formula	symmetry	case	theory	result	expt.
Mo8Ga41 intermetallic	R-3	-	r²SCAN	theoretical density 7.11 g/cc; formation energy with respect to competing phases 24 meV per atom; cohesive energy 3.41 eV/atom; total DOS at the Fermi energy 0.38 per eV per atom	-
HfCu2	P6/mmm	-	r²SCAN	theoretical density 11.44 g/cc; formation energy with respect to competing phases 42 meV per atom; cohesive energy 4.86 eV/atom; total DOS at the Fermi energy 0.41 per eV per atom	-
calcium osmium phosphide (CaOs2P2)	I4/mmm	-	r2SCAN+rVV10	theoretical density 10.02 g/cc; formation energy with respect to competing phases -28 meV per atom; cohesive energy 5.99 eV/atom; total DOS at the Fermi energy 0.26 per eV per atom	-
Ba(O2)2 (barium superoxide)	C2/c	-	r²SCAN	theoretical density 4.63 g/cc; formation energy with respect to competing phases 58 meV per atom; cohesive energy 3.89 eV/atom	-
Zn2ScSbO6	R3	-	r2SCAN+rVV10	theoretical density 5.94 g/cc; formation energy with respect to competing phases 3 meV per atom; cohesive energy 4.99 eV/atom	-
copper hafnium telluride (Cu4HfTe4)	I-42m	-	r²SCAN	theoretical density 7.06 g/cc; formation energy with respect to competing phases 36 meV per atom; cohesive energy 3.81 eV/atom	-
calcium hafnium nitride (CaHfN2)	R-3m	-	r²SCAN	theoretical density 7.88 g/cc; formation energy with respect to competing phases -183 meV per atom; cohesive energy 6.32 eV/atom	-
bismuth indium tantalum oxide (BiInTa2O8)	P-1	-	r²SCAN	theoretical density 8.83 g/cc; formation energy with respect to competing phases 29 meV per atom; cohesive energy 6.11 eV/atom	-
Sr2Cd6Sn3	P-62m	-	PBEsol	theoretical density 6.89 g/cc; formation energy with respect to competing phases 14 meV per atom; total DOS at the Fermi energy 0.28 per eV per atom	-
barium chromium tungsten oxide (Ba24CrW7O48)	Fm-3m	-	HSE06	theoretical density 6.56 g/cc; formation energy with respect to competing phases 129 meV per atom	-
Ag8In7PdSe8Te8	C2	-	r2SCAN+rVV10	theoretical density 6.01 g/cc; formation energy with respect to competing phases 66 meV per atom; cohesive energy 3.15 eV/atom	-
hexagonal antiperovskite Ba3NSb	-	-	r2SCAN+rVV10	theoretical density 5.59 g/cc; formation energy with respect to competing phases -138 meV per atom; cohesive energy 3.99 eV/atom	-
paraguanajuatite (bismuth selenide)	-	-	r2SCAN+D4	theoretical density 7.41 g/cc; formation energy with respect to competing phases -73 meV per atom	density = 7500 kg/m³, or 7.5 g/cm³
YSn2 intermetallic	Cmcm	-	r²SCAN	theoretical density 6.85 g/cc; formation energy with respect to competing phases -20 meV per atom; cohesive energy 4.19 eV/atom; total DOS at the Fermi energy 0.39 per eV per atom	-
potassium cobalt selenide (KCo2Se3)	P2_1/m	-	r²SCAN	theoretical density 4.95 g/cc; formation energy with respect to competing phases 49 meV per atom; cohesive energy 3.56 eV/atom	-
NiCdBi intermetallic	F-43m	-	r²SCAN	theoretical density 10.06 g/cc; formation energy with respect to competing phases 44 meV per atom; cohesive energy 2.66 eV/atom; total DOS at the Fermi energy 0.38 per eV per atom	-
thallium mercury osmium telluride (Tl16Hg7OsTe16)	P1	-	r2SCAN+rVV10	theoretical density 8.77 g/cc; formation energy with respect to competing phases 100 meV per atom; cohesive energy 2.47 eV/atom; total DOS at the Fermi energy 0.00 per eV per atom	-
RuPS	P21/c	-	r2SCAN+rVV10	theoretical density 6.09 g/cc; formation energy with respect to competing phases 88 meV per atom; cohesive energy 5.14 eV/atom	density = 6.04 g/cm³ (arsenopyrite type, 298 K, X-ray density)
zinc chromium oxide (Zn35CrO36)	P3m1	-	r²SCAN	theoretical density 5.67 g/cc; formation energy with respect to competing phases 28 meV per atom; cohesive energy 3.81 eV/atom; total DOS at the Fermi energy 0.06 per eV per atom	-
MgZrNi4 intermetallic	F-43m	-	r²SCAN	theoretical density 7.39 g/cc; formation energy with respect to competing phases -36 meV per atom; cohesive energy 4.72 eV/atom; total DOS at the Fermi energy 0.49 per eV per atom	-
Mg8Sc15AlO32	R-3m	-	r2SCAN0	theoretical density 3.59 g/cc; formation energy with respect to competing phases 57 meV per atom	-
As32Mg8Si17Zn7	I-4	spin polarisation off	r2SCANh	theoretical density 4.07 g/cc	-
Ba2AsO3N	Pnma	-	r²SCAN	theoretical density 5.63 g/cc; formation energy with respect to competing phases 29 meV per atom; cohesive energy 4.94 eV/atom	-
zirconium beryllium silicide (Zr2BeSi)	Amm2	-	r²SCAN	theoretical density 5.34 g/cc; formation energy with respect to competing phases 6 meV per atom; cohesive energy 5.64 eV/atom; total DOS at the Fermi energy 0.57 per eV per atom	-
In2SeSi	I-42d	-	r2SCAN+rVV10	theoretical density 4.89 g/cc; formation energy with respect to competing phases 89 meV per atom; cohesive energy 3.44 eV/atom	-
Mo2Zn9Ga3 intermetallic	P-3m1	-	r²SCAN	theoretical density 7.43 g/cc; formation energy with respect to competing phases -43 meV per atom; cohesive energy 2.48 eV/atom; total DOS at the Fermi energy 0.24 per eV per atom	-
Ca7GeO48Ru16	Cm	-	r²SCAN	theoretical density 5.04 g/cc; cohesive energy 5.13 eV/atom	-
ZnMnO3	R3c	-	r²SCAN	theoretical density 5.93 g/cc; formation energy with respect to competing phases 82 meV per atom; cohesive energy 4.46 eV/atom	-
zirconium tantalum copper carbide (Zr7Ta8CuC16)	P-1	-	r²SCAN	theoretical density 10.21 g/cc; cohesive energy 7.88 eV/atom; total DOS at the Fermi energy 0.238 per eV per atom	-
Li9SrPd3 intermetallic	C2/m	-	r2SCAN+rVV10	theoretical density 3.38 g/cc; formation energy with respect to competing phases 8 meV per atom; cohesive energy 2.53 eV/atom; total DOS at the Fermi energy 0.33 per eV per atom	-
potassium scandium telluride (K2Sc3Te6)	C2/m	-	r2SCAN+rVV10	theoretical density 4.37 g/cc; formation energy with respect to competing phases 32 meV per atom; cohesive energy 4.04 eV/atom; total DOS at the Fermi energy 0.18 per eV per atom	-
trirutile cobalt antimonate	-	-	r²SCAN	theoretical density 6.53 g/cc; formation energy with respect to competing phases -67 meV per atom; cohesive energy 4.50 eV/atom	-